Simulation summary

| Crystal | Symmetry | Method | Remark | ΔE_mix vs. P6̄m2 Al₄P₂S₃ and P6̄m2 Al₄As₂S₃ [meV atom⁻¹] |
|---|---|---|---|---|
| hexagonal Al4 As1 P1 S3 | P6̄m2, No. 187 | PBE | doubtful: the cell and its end members may not have kept one structure | 14.56 |